Be1 S2 Se1 Zn2 (I$\bar{4}$m2, no. 119) by PET-OMAD-S+D3(BJ) (machine-learned potential) (remark: without LO-TO splitting) → top optical phonon 559 cm-1
AgTaO3 (R-3c) by SevenNet-l3i5+D3(BJ) (machine-learned potential) (remark: without LO-TO splitting) → top optical phonon 899 cm-1
Ta2NiSi2 (Immm) by r2SCAN (remark: without LO-TO splitting) → top optical phonon 503 cm-1
Mg-Sc-Sn compound Mg$_2$ScSn (P4/mmm, no. 123), under an applied pressure of 6 GPa by PBEsol (remark: without LO-TO splitting) → top optical phonon 308 cm-1
Rb1 Sb1 Te2 (R$\bar{3}$m, no. 166) by PET-OMat-S (machine-learned potential) (remark: without LO-TO splitting) → top optical phonon 146 cm-1
CsGaSe$_2$ (cesium gallium selenide) (C2, no. 5) by r2SCAN (remark: without LO-TO splitting) → top optical phonon 292 cm-1
Zr$_2$Se (zirconium selenide) (P$\bar{3}$m1, no. 164), cell parameters taken from Zr$_2$S by HSE06 (remark: without LO-TO splitting) → top optical phonon 285 cm-1
Ag1 Au1 Ni2 Si4 Sr2 (C222, no. 21) by PBEsol (remark: without LO-TO splitting) → top optical phonon 345 cm-1
Al1 Ba1 F1 Ge1 (P4/nmm, no. 129) by HSE03 (remark: without LO-TO splitting) → top optical phonon 329 cm-1
rock-salt vanadium(IV) carbide (Fm$\bar{3}$m, no. 225), +2.25% shear, axes [110] and [001] by GFN1-xTB (tight binding) (remark: without LO-TO splitting) → top optical phonon 432 cm-1
Ba$_2$CuO$_3$ (barium copper oxide) (Immm, no. 71), +0.5% strain applied along the [001] axis by PET-MAD-S 1.6 (machine-learned potential) (remark: without LO-TO splitting) → top optical phonon 448 cm-1
Se1 Sn1 Te1 (C2/m, no. 12), cell parameters taken from PtSeTe by PBEsol (remark: without LO-TO splitting) → top optical phonon 215 cm-1
Mn-Sn compound Mn$_5$Sn (Cmmm, no. 65) by PBEsol (remark: without LO-TO splitting) → top optical phonon 298 cm-1
In3GaS4Te2 (Cm) by SevenNet-0 (machine-learned potential) (remark: without LO-TO splitting) → top optical phonon 363 cm-1
Ge1 O4 Ti1 (Pmc2$_1$, no. 26) by PBEsol (remark: without LO-TO splitting) → top optical phonon 910 cm-1
Ge1 O4 Si1 (Pnc2, no. 30) by PBEsol (remark: without LO-TO splitting) → top optical phonon 843 cm-1
Br1 F2 Na3 (P$\bar{3}$m1, no. 164) by PBEsol (remark: without LO-TO splitting) → top optical phonon 303 cm-1
MoPt5 (Cmmm), on the lattice of FePt5 by r2SCAN (remark: without LO-TO splitting) → top optical phonon 207 cm-1
KTlS$_3$ (potassium thallium sulfide) (Cmc2$_1$, no. 36) by r2SCAN (remark: without LO-TO splitting) → top optical phonon 459 cm-1
FeRhCoSi (F-43m) by r2SCAN (remark: without LO-TO splitting) → top optical phonon 293 cm-1
CaF2-type platinum dialuminide by HSE06 (remark: without LO-TO splitting) → top optical phonon 296 cm-1
BeBiO3 (R3) by MACE-MPA-0+D3(BJ) (machine-learned potential) (remark: without LO-TO splitting) → top optical phonon 802 cm-1
Ti6C3N2 (C2/m) by PBEsol (remark: without LO-TO splitting) → top optical phonon 743 cm-1
S2 Sc3 Se2 (C2/m, no. 12), (001)-plane biaxial strain: +1% by PBEsol (remark: without LO-TO splitting) → top optical phonon 314 cm-1
Bi$_3$AlTe$_6$ (bismuth aluminum telluride) (R3m, no. 160) by r2SCAN+D3(BJ) (remark: without LO-TO splitting) → top optical phonon 265 cm-1
VSe$_2$ (vanadium(IV) selenide) (R3m, no. 160), under an applied pressure of 2 GPa by r2SCAN+D3(BJ) (remark: without LO-TO splitting) → top optical phonon 361 cm-1
Ba2 Cl2 F1 H1 (P$\bar{4}$m2, no. 115), cell parameters taken from Sr$_2$HFCl$_2$ by r2SCAN (remark: without LO-TO splitting) → top optical phonon 968 cm-1
Lu3InS6 (R3), on the lattice of Y3InS6 by PBEsol (remark: without LO-TO splitting) → top optical phonon 309 cm-1
Cr$_2$O (chromium oxide) (P$\bar{3}$m1, no. 164) by HISS (remark: not the ground state; doubtful; without LO-TO splitting) → top optical phonon 549 cm-1
Nb-Ni compound NbNi$_5$ (F$\bar{4}$3m, no. 216), under an applied pressure of 6 GPa by r2SCAN (remark: without LO-TO splitting) → top optical phonon 474 cm-1
K6 O1 Te2 (P$\bar{3}$m1, no. 164) by PBEsol (remark: without LO-TO splitting) → top optical phonon 290 cm-1
Hf-W-Cu compound Hf$_2$WCu (P4/mmm, no. 123) by PET-OMAD-S (machine-learned potential) (remark: without LO-TO splitting) → top optical phonon 166 cm-1